Calculated properties

## Nb2Pt2S6TeSe (Cm)
HSE06+D3(BJ) results
density of electronic states g(E) within roughly 0.4 eV on either side of the Fermi level: 0.181 states/eV per atom
E_mix (ref. NbPtS3Se and NbPtS3Te, both Pm): -7.385 meV per atom

## tetragonal In3SbSe2 (I4/mmm, No. 139), In_{Sb}^× center, 30-atom cell
hybrid DFT (HSE06) results
density of electronic states g(E) within roughly 0.4 eV on either side of the Fermi level: 0.266 states/eV per atom

## orthorhombic VWGeSi3 (Amm2, No. 38), Ge_{Si}^× center (next to 3 Ge, 2 Si, 2 V and 3 W), 36-atom cell
rev-vdW-DF2 results
density of electronic states g(E) within roughly 0.4 eV on either side of the Fermi level: 0.329 states/eV per atom

## tetragonal MgYSn2 (P4/mmm, No. 123), Ca_{Mg} center, 1 in 8
HISS results
density of electronic states g(E) within roughly 0.4 eV on either side of the Fermi level: 0.406 states/eV per atom

## rhombohedral Pt3B2 (R-3c, No. 167)
MS-B86bl results
density of electronic states g(E) within roughly 0.4 eV on either side of the Fermi level: 0.143 states/eV per atom

## orthorhombic AlCoNiAg (Pmmm, No. 47)
DFT (r2SCAN) results
density of electronic states g(E) within roughly 0.4 eV on either side of the Fermi level: 0.736 states/eV per atom
spin polarisation in the vicinity of the Fermi level: -55.95 %
maximum atom-resolved spin moment: 1.384 μB

## tetragonal LaAu3In4 (P4/mmm, No. 123)
DFT (r2SCAN) results
density of electronic states g(E) within roughly 0.4 eV on either side of the Fermi level: 0.411 states/eV per atom

## cubic HfFe4Pd (F-43m, No. 216)
DFT (r2SCAN) results
density of electronic states g(E) within roughly 0.4 eV on either side of the Fermi level: 0.678 states/eV per atom
spin polarisation in the vicinity of the Fermi level: -56.41 %
maximum atom-resolved spin moment: 2.650 μB

## tetragonal aluminium (I4/mmm, No. 139)
rVV10 results
density of electronic states g(E) within roughly 0.4 eV on either side of the Fermi level: 0.394 states/eV per atom

## CsCl-type CaHg (Pm-3m, No. 221), Ga_{Hg} center, 1 in 16
DFT (PBEsol) results
density of electronic states g(E) within roughly 0.4 eV on either side of the Fermi level: 0.579 states/eV per atom

## tetragonal Sr2Zn7Al (P-4m2, No. 115), V_{Zn}^× center (site 4 of 5), 30-atom cell
DFT (r2SCAN) results
density of electronic states g(E) within roughly 0.4 eV on either side of the Fermi level: 0.460 states/eV per atom

## CuAl2-type Ta2Ni, Ru_{Ni} center, 1 in 8
DFT (PBEsol) results
density of electronic states g(E) within roughly 0.4 eV on either side of the Fermi level: 0.898 states/eV per atom

## orthorhombic HfZr7S4 (Cmc21, No. 36), far pair
DFT (PBEsol) results
density of electronic states g(E) within roughly 0.4 eV on either side of the Fermi level: 0.578 states/eV per atom
pairwise interaction energy ΔE_int (positive = repulsive): -0.001 eV

## orthorhombic CuAgCr2Sn2Se8 (Imm2, No. 44)
GAM results
density of electronic states g(E) within roughly 0.4 eV on either side of the Fermi level: 0.272 states/eV per atom
spin polarisation in the vicinity of the Fermi level: 28.23 %
maximum atom-resolved spin moment: 3.414 μB
E_mix (ref. CuCrSnSe4 and AgCrSnSe4, both Imma): 4.769 meV per atom

## MoN (P3m1), B substituting for N, 1 in 18
hybrid DFT (HSE06) results
density of electronic states g(E) within roughly 0.4 eV on either side of the Fermi level: 0.417 states/eV per atom

## TiMo2CrC4 (Pmm2)
mBEEF results
density of electronic states g(E) within roughly 0.4 eV on either side of the Fermi level: 0.448 states/eV per atom
spin polarisation in the vicinity of the Fermi level: -3.00 %
maximum atom-resolved spin moment: 0.435 μB